MnPt3Ni12 (P4/mmm), on the lattice of MnCo3Ni12
functional: r²SCAN
total magnetic moment per atom: 0.85 μB/atom

Ir6CoNi (C2/m), spins 120° spiral
functional: SOGGA
total magnetic moment per atom: 0.00 μB/atom

L10 NiMn (P4/mmm), on the lattice of RuMn
functional: PBEsol+SOC
total magnetic moment per atom: 0.00 μB/atom

CrCo$_4$Rh$_2$Pd (No. 115), with the lattice vectors of CrIr$_4$Rh$_2$Pd
functional: r²SCAN
total magnetic moment per atom: 1.49 μB/atom

Fe$_4$Pt$_6$CoNi (No. 123), under an applied pressure of 4 GPa
functional: PBEsol
total magnetic moment per atom: 1.31 μB/atom

MnTe$_5$F (No. 2)
functional: r²SCAN+rVV10
total magnetic moment per atom: 0.59 μB/atom

CsK$_2$RhO$_2$ (No. 139)
functional: PBEsol
total magnetic moment per atom: 0.33 μB/atom

C$_{16}$H$_{28}$CuN$_2$O$_2$ (No. 15), -2.25% (100) biaxial strain
functional: Hartree-Fock
total magnetic moment per atom: 0.02 μB/atom

ScNb$_4$Fe$_5$ (No. 123)
functional: WC
total magnetic moment per atom: 0.29 μB/atom

MgV$_2$O$_4$ (No. 141), under an applied pressure of 5 GPa
functional: BLYP
total magnetic moment per atom: 0.00 μB/atom

PtNO$_2$F$_6$ (No. 65), under uniaxial strain of -1.6% in the [010] direction
functional: r²SCAN+D3(BJ)
total magnetic moment per atom: 0.10 μB/atom

FeAu (No. 123)
functional: LDA
total magnetic moment per atom: 1.39 μB/atom

GdH3 (P63/mmc), +2% biaxial strain in the (0001) plane
functional: r²SCAN
total magnetic moment per atom: 1.75 μB/atom

KYCoCl6 (P312)
functional: PBEsol
total magnetic moment per atom: 0.33 μB/atom

MgMnF$_6$ (No. 149)
functional: vdW-DF-cx
total magnetic moment per atom: 0.38 μB/atom

gamma-MnS (P63mc), at 1.5 GPa
functional: r²SCAN
remark: not the ground state
total magnetic moment per atom: 2.50 μB/atom

V$_4$Fe$_4$Zn$_3$Cu (No. 107)
functional: r²SCAN
remark: doubtful
total magnetic moment per atom: 0.38 μB/atom

TiFeIrZn (No. 216), ferromagnetic alignment
functional: LDA
total magnetic moment per atom: 0.17 μB/atom

TiCo4Pt (F-43m)
functional: r²SCAN
remark: doubtful
total magnetic moment per atom: 1.07 μB/atom

UAl$_3$ (No. 221)
functional: LDA
total magnetic moment per atom: 0.00 μB/atom

Cu$_2$GaMnSe$_4$ (No. 5)
functional: PBEsol
total magnetic moment per atom: 0.50 μB/atom

FeB-type MnB (Pnma)
functional: vdW-DF-cx
total magnetic moment per atom: 0.87 μB/atom
lab value: saturation moment per atom = 0.97 μB (0 K)

Na2IrF6 (P-31m)
functional: HISS
total magnetic moment per atom: 0.11 μB/atom

MnPt$_9$Au$_2$ (No. 123)
functional: vdW-DF-cx
total magnetic moment per atom: 0.37 μB/atom